Simulation summary

(44-83) twin boundary in WC-type TaN by r2SCAN (remark: not checked against measurements) -> single-crystal cleavage work parallel to the boundary planes 6.96 J/m^2
the Σ99 (771)[1-10] symmetric tilt grain boundary in rock-salt MgO by r2SCAN (remark: not checked against measurements) -> single-crystal cleavage work parallel to the boundary planes 5.71 J/m^2